At the PBEsol+DMFT level, a Ti2Nb2CN3(110) slab (space group P4/mmm, No. 123) (6.5 Å film) shows a largest long-lived d-shell local moment in the paramagnetic state of 0.153 μB, a largest instantaneous d-electron local moment of 1.609 μB and a quasi-particle mass in units of the bare band mass of 1.131.
According to PBEsol+DMFT, Sc_{Hf} in Hf3Zr3CoSb2 (space group P-62m, No. 189) (16.7% Sc) has a largest long-lived d-shell local moment in the paramagnetic state of 0.150 μB and a largest instantaneous d-electron local moment of 1.448 μB.
At the PBEsol+DMFT level, a 2D slab of HfMoSn2Se8 (space group C2/m, No. 12) (2 layers) (remark: not the ground state) shows a largest long-lived d-shell local moment in the paramagnetic state of 1.260 μB, a largest instantaneous d-electron local moment of 2.132 μB and a quasi-particle mass in units of the bare band mass of 1.929.
According to PBEsol+DMFT, a CaNi2SiAs(100) slab (space group I4mm, No. 107) (4.0 Å film) has a largest long-lived d-shell local moment in the paramagnetic state of 0.097 μB, a largest instantaneous d-electron local moment of 0.959 μB and a quasi-particle mass in units of the bare band mass of 1.200.
According to PBEsol+DMFT, Ta3Nb2 (space group I4/mmm, No. 139) has a largest long-lived d-shell local moment in the paramagnetic state of 0.140 μB and a largest instantaneous d-electron local moment of 1.736 μB.
According to PBEsol+DMFT, Nb4Pt4S15Br (space group P3m1) has a largest long-lived d-shell local moment in the paramagnetic state of 0.311 μB and a largest instantaneous d-electron local moment of 1.686 μB.
At the PBEsol+DMFT level, a neutral Pt vacancy (next to 4 Co, 4 Ni and 4 Pt) in CoPt2Ni2 (space group I4mm) (25-atom cell) shows a largest long-lived d-shell local moment in the paramagnetic state of 1.487 μB and a largest instantaneous d-electron local moment of 1.849 μB.
At the PBEsol+DMFT level, Rb2NiCl5 (space group I4mm, No. 107) shows a largest long-lived d-shell local moment in the paramagnetic state of 1.022 μB and a largest instantaneous d-electron local moment of 1.380 μB.
At the PBEsol+DMFT level, Fe2Pt2Ni3 (space group I4/mmm, No. 139) shows a largest long-lived d-shell local moment in the paramagnetic state of 2.143 μB and a largest instantaneous d-electron local moment of 2.584 μB.
At the PBEsol+DMFT level, Si substituting for Ge (next to 2 Co and 4 Fe) in Fe5CoGe6 (space group P2/m) (1 in 12) shows a largest long-lived d-shell local moment in the paramagnetic state of 1.233 μB and a largest instantaneous d-electron local moment of 2.013 μB.
At the PBEsol+DMFT level, a neutral Te-on-Ti antisite in Ti4SnTe8 (space group I-4m2) (26-atom cell) shows a largest long-lived d-shell local moment in the paramagnetic state of 0.703 μB and a largest instantaneous d-electron local moment of 1.700 μB.
According to PBEsol+DMFT, HfCrAs (space group P-62m) has a largest long-lived d-shell local moment in the paramagnetic state of 0.484 μB, a largest instantaneous d-electron local moment of 2.006 μB and a quasi-particle mass in units of the bare band mass of 1.421.
According to PBEsol+DMFT, CoTeS2 (space group R-3m, No. 166) has a largest long-lived d-shell local moment in the paramagnetic state of 0.122 μB and a largest instantaneous d-electron local moment of 1.308 μB.
According to PBEsol+DMFT, Fe substituting for Sn in Ba3Sn2O7 (space group I4/mmm) (1 in 4) has a largest long-lived d-shell local moment in the paramagnetic state of 3.905 μB and a largest instantaneous d-electron local moment of 4.019 μB.
According to PBEsol+DMFT, Pt3Ni4 (space group R-3m) has a largest long-lived d-shell local moment in the paramagnetic state of 0.486 μB, a largest instantaneous d-electron local moment of 1.069 μB and a quasi-particle mass in units of the bare band mass of 2.358.
At the PBEsol+DMFT level, V_{S}^{0} (next to 1 Cu, 1 Ga and 2 Mn) in CuMnGaS3 (space group P1, No. 1) (36-atom cell) shows a largest long-lived d-shell local moment in the paramagnetic state of 4.758 μB and a largest instantaneous d-electron local moment of 4.785 μB.
According to PBEsol+DMFT, a LuFeO3 orthoferrite(100) slab (8.3 Å film) has a largest long-lived d-shell local moment in the paramagnetic state of 4.662 μB and a largest instantaneous d-electron local moment of 4.693 μB.
According to PBEsol+DMFT, V_{Cr}^{0} in Mn2Cr3GaS8 (space group R-3m, No. 166) (28-atom cell) has a largest long-lived d-shell local moment in the paramagnetic state of 4.465 μB and a largest instantaneous d-electron local moment of 4.532 μB.
At the PBEsol+DMFT level, a film, in (0001) orientation, of HfTa2Nb2 (about 10 Å thick (on the ordered crystal's own axes), with Mo for the outermost Ta) shows a largest long-lived d-shell local moment in the paramagnetic state of 0.193 μB, a largest instantaneous d-electron local moment of 1.810 μB and a quasi-particle mass in units of the bare band mass of 1.086.
At the PBEsol+DMFT level, Co_{Ti}^{0} in TiMnIr2Co2Al2 (space group P-4m2, No. 115) (32-atom cell) shows a largest long-lived d-shell local moment in the paramagnetic state of 3.586 μB and a largest instantaneous d-electron local moment of 3.746 μB.
According to PBEsol+DMFT, WPdNi6 (space group P4/mmm) has a largest long-lived d-shell local moment in the paramagnetic state of 0.296 μB and a largest instantaneous d-electron local moment of 1.044 μB.
At the PBEsol+DMFT level, NiTe2V2O10 (space group P-1, No. 2) shows a largest long-lived d-shell local moment in the paramagnetic state of 1.786 μB and a largest instantaneous d-electron local moment of 1.854 μB.
At the PBEsol+DMFT level, Mg2RhAl3 (space group R-3m, No. 166) shows a largest long-lived d-shell local moment in the paramagnetic state of 0.036 μB and a largest instantaneous d-electron local moment of 1.049 μB.
At the PBEsol+DMFT level, the (10-10) surface of MnGe (space group P6/mmm) (15.9 Å film) shows a largest long-lived d-shell local moment in the paramagnetic state of 2.570 μB and a largest instantaneous d-electron local moment of 3.002 μB.
According to PBEsol+DMFT, F_{H} in perovskite LiNiH3 (1 in 24) has a largest long-lived d-shell local moment in the paramagnetic state of 0.065 μB and a largest instantaneous d-electron local moment of 0.982 μB.
According to PBEsol+DMFT, TaNb4VN6 (space group R3, No. 146) has a largest long-lived d-shell local moment in the paramagnetic state of 0.139 μB and a largest instantaneous d-electron local moment of 1.671 μB.
At the PBEsol+DMFT level, Fe_{Sn} in fluorite-type PtSn2 (space group Fm-3m, No. 225) (1 in 16) shows a largest long-lived d-shell local moment in the paramagnetic state of 2.837 μB and a largest instantaneous d-electron local moment of 2.939 μB.
At the PBEsol+DMFT level, C_{N} (site 2 of 7) in Cr2Ti3Hf2N7 (space group R3m, No. 160) (4.76% C) shows a largest long-lived d-shell local moment in the paramagnetic state of 2.142 μB and a largest instantaneous d-electron local moment of 2.578 μB.
According to PBEsol+DMFT, Ca2ScMoO6 (space group C2/m) has a largest long-lived d-shell local moment in the paramagnetic state of 0.771 μB and a largest instantaneous d-electron local moment of 1.641 μB.
According to PBEsol+DMFT, Lu_{Pt} in MgAgAs-type TiPtGe (25% Lu) has a largest long-lived d-shell local moment in the paramagnetic state of 0.235 μB and a largest instantaneous d-electron local moment of 1.565 μB.
At the PBEsol+DMFT level, CoAgCu3 (space group I4mm, No. 107) shows a largest long-lived d-shell local moment in the paramagnetic state of 1.296 μB and a largest instantaneous d-electron local moment of 1.709 μB.
At the PBEsol+DMFT level, Zn_{Ag} in AgNi2AsO6 (space group R3, No. 146) (1 in 4) shows a largest long-lived d-shell local moment in the paramagnetic state of 1.839 μB and a largest instantaneous d-electron local moment of 1.891 μB.